DFT results

gallium aluminum nitride (GaAl3N4) in #8, (001) in-plane biaxial strain of -1%
functional: PBEsol
electron effective mass m*: 0.28 m_e